First-principles data

monoclinic hafnium oxide (P2₁/c, No. 14), complex formed by Hf-site Lu and Hf-site In (Lu_Hf–In_Hf), charge -1, spin 1/2, about C1 symmetry, nucleus: In with 7 O at 2.11 to 2.38 Å, part of the defect, 2.28 Å from the atom with the most spin by DD-PBE0 on HSE06 geometries (remark: this charge is never the stable one) -> quadrupolar coupling constant CQ of ¹¹⁵In 106 MHz, Voronoi atomic spin population ρ -0.004 electrons
c-indium oxide, complex formed by a native O interstitial and In-site Mo (Oᵢ–Mo_In), charge 0, spin 1/2, on the In site with 6 O at a mean 2.19 Å, about C1 symmetry, nucleus: In with 6 O at 2.09 to 2.20 Å, 3.89 Å from the atom with the most spin by DD-PBE0 on HSE06 geometries -> quadrupolar coupling constant CQ of ¹¹⁵In 142 MHz, Voronoi atomic spin population ρ 0.004 electrons
monoclinic indium gallium zinc oxide (InGaZnO4) (P2/m), substitutional technetium impurity at the gallium site, Ga and Zn ordered in rows, charge +1, spin 3/2, about Cs symmetry, nucleus: In with 6 O at 2.13 to 2.23 Å, 3.66 Å from the atom with the most spin, mean of 2 alike by r2SCAN on HSE06 geometries (remark: the sign means little, as η is near 1) -> quadrupolar coupling constant CQ of ¹¹⁵In 150 MHz